[PBE0-D3(BJ)] gaseous [Sc(NMe2)3]2: shortest Sc–N bond distance between the central atom and a ligand = 1.998 angstrom, maximum centre–ligand Sc–N bond distance = 2.214 angstrom, q(Sc) of the central atom, IAO = 1.27 e, Q_Bader of the central Sc = 1.97 e, d(M···M), M = central atom = 3.194 angstrom